Computed values

## SiI4 (Pa-3)
r2SCAN+rVV10 results
cohesive energy: 2.53 eV per atom
observed: cohesive energy = 2.18 eV per atom (heats of formation)

## zinc-blende InSb (F-43m)
r2SCAN results
cohesive energy: 2.71 eV per atom
observed: cohesive energy = 2.8 eV per atom (zincblende)

## bcc Ta
r2SCAN results
cohesive energy: 7.96 eV per atom
observed: cohesive energy = 8.1 eV per atom (bcc)

## cubic Laves phase GdIr2
r2SCAN results
cohesive energy: 6.92 eV per atom

## Zn4Si2O7(OH)2·H2O (Imm2)
r2SCAN+rVV10 results
cohesive energy: 4.62 eV per atom

## ReSi (P213)
r2SCAN results
cohesive energy: 6.31 eV per atom

## FeB-type TiSi (Pnma)
r2SCAN results
cohesive energy: 5.47 eV per atom

## Pb3Bi2S6 (Cmcm)
r2SCAN+rVV10 results
cohesive energy: 3.55 eV per atom

## tetragonal Mo5Si3
r2SCAN results
cohesive energy: 5.66 eV per atom

## Cs2HgCl4 (Pnma)
r2SCAN results
cohesive energy: 2.68 eV per atom

## Cs4Ge(P2Se6)2 (Pca2_1)
r2SCAN+rVV10 results
cohesive energy: 3.25 eV per atom

## SeCl4 (C2/c)
r2SCAN results
cohesive energy: 1.97 eV per atom

## rhombohedral Bi2Se3, on the r2SCAN+rVV10 structure
RPA results
cohesive energy: 2.84 eV per atom
observed: cohesive energy = 2.62 eV per atom (heats of formation)

## chalcostibite CuSbS2 (Pnma)
r2SCAN results
cohesive energy: 3.39 eV per atom

## PbAlO(BO3) (Pnma)
r2SCAN results
cohesive energy: 5.96 eV per atom

## C14 ScOs2
r2SCAN results
cohesive energy: 7.12 eV per atom